Computed values

At the r2SCAN+rVV10 level, monoclinic GeSe₂Sr in C2/c shows a magnitude of the Ge quadrupole coupling constant of 50.6 MHz, a highest-frequency Ge NQR line of 8.31 MHz, a V_zz(Se) of 16.6 ×10²¹ V/m² and a η of the EFG at Se of 0.80.
According to DFT-r2SCAN, monoclinic Ag₆InZn₂ in C2/c has a magnitude of the In quadrupole coupling constant of 49.6 MHz and a highest-frequency In NQR line of 8.04 MHz.
At the DFT-r2SCAN level, orthorhombic Rh₅VZr₂ in Pbam shows a magnitude of the V quadrupole coupling constant of 3.32 MHz and a highest-frequency V NQR line of 0.645 MHz.
According to DFT-r2SCAN, Ba2SbO4 in I4/mmm has a magnitude of the Sb quadrupole coupling constant of 86.2 MHz and a highest-frequency Sb NQR line of 25.9 MHz.
According to DFT-r2SCAN, tetragonal GePd₂PuSi in I4mm has a magnitude of the Ge quadrupole coupling constant of 19.4 MHz, a highest-frequency Ge NQR line of 3.21 MHz, a V_zz(Si) of 2.07 ×10²¹ V/m² and a η of the EFG at Si of 0.25.
According to DFT-r2SCAN, tetragonal BaSrTi₂O₆ (BST50) in P4/mmm has a magnitude of the Sr quadrupole coupling constant of 3.15 MHz, a highest-frequency Sr NQR line of 0.525 MHz, a V_zz(Ti) of -0.083 ×10²¹ V/m², a η of the EFG at Ti of 0.00, a magnitude of the Ti quadrupole coupling constant of 0.495 MHz and a highest-frequency Ti NQR line of 0.106 MHz.
According to DFT-r2SCAN, monoclinic BaO₁₀Sc₂Si₃ in P2₁/m has a magnitude of the Sc quadrupole coupling constant of 14.3 MHz and a highest-frequency Sc NQR line of 2.81 MHz.
According to r2SCAN+U, SrMgCo(PO4)2 in P-1 has a magnitude of the Mg quadrupole coupling constant of 9.59 MHz, a highest-frequency Mg NQR line of 2.79 MHz, a V_zz(Co) of 8.70 ×10²¹ V/m², a η of the EFG at Co of 0.99, a magnitude of the Co quadrupole coupling constant of 88.4 MHz and a highest-frequency Co NQR line of 16.9 MHz.
According to r2SCAN+U, monoclinic Ca₂MnO₇V in Cm has a magnitude of the Mn quadrupole coupling constant of 13.6 MHz, a highest-frequency Mn NQR line of 3.65 MHz, a V_zz(V) of 3.73 ×10²¹ V/m², a η of the EFG at V of 0.39, a magnitude of the V quadrupole coupling constant of 4.69 MHz and a highest-frequency V NQR line of 0.988 MHz.
At the DFT-r2SCAN level, trigonal AlAsBiO₆ in P-31c shows a magnitude of the Al quadrupole coupling constant of 3.15 MHz, a highest-frequency Al NQR line of 0.944 MHz, a V_zz(As) of 1.85 ×10²¹ V/m², a η of the EFG at As of 0.00, a magnitude of the As quadrupole coupling constant of 13.9 MHz and a highest-frequency As NQR line of 6.96 MHz.
At the DFT-r2SCAN level, cubic Ru₄Sn₄Sr₃ in I-43m shows a magnitude of the Ru quadrupole coupling constant of 27.4 MHz, a highest-frequency Ru NQR line of 8.22 MHz, a V_zz(Sn) of -16.5 ×10²¹ V/m² and a η of the EFG at Sn of 0.00.
At the DFT-r2SCAN level, orthorhombic Ag₂Al₂CaCu in Cmmm shows a magnitude of the Cu quadrupole coupling constant of 1.75 MHz, a highest-frequency Cu NQR line of 0.973 MHz, a V_zz(Ag) of 6.78 ×10²¹ V/m², a η of the EFG at Ag of 0.68, a V_zz(Al) of -2.08 ×10²¹ V/m² and a η of the EFG at Al of 0.69.
According to DFT-r2SCAN, orthorhombic CuMg₂Zn in Cmcm has a magnitude of the Cu quadrupole coupling constant of 5.81 MHz, a highest-frequency Cu NQR line of 2.93 MHz, a V_zz(Zn) of 5.63 ×10²¹ V/m², a η of the EFG at Zn of 0.92, a magnitude of the Zn quadrupole coupling constant of 16.6 MHz and a highest-frequency Zn NQR line of 4.45 MHz.
According to DFT-r2SCAN, CuInS2 in Pnma has a magnitude of the In quadrupole coupling constant of 38.9 MHz and a highest-frequency In NQR line of 6.12 MHz.
At the DFT-r2SCAN level, tetragonal Al₂Au₂La in I4/mmm shows a magnitude of the Al quadrupole coupling constant of 3.54 MHz and a highest-frequency Al NQR line of 1.06 MHz.
At the r2SCAN+rVV10 level, orthorhombic Ba₂CaCl₆ in Immm shows a magnitude of the Ca quadrupole coupling constant of 0.576 MHz and a highest-frequency Ca NQR line of 0.119 MHz.